With r2SCAN+U, we obtain for CaCrF5 (C2/c) (at 300 K) a frequency at which the normalised accumulated lattice thermal conductivity reaches 50% of 79 cm-1 and a frequency at which the normalised accumulated lattice thermal conductivity reaches 90% of 359 cm-1.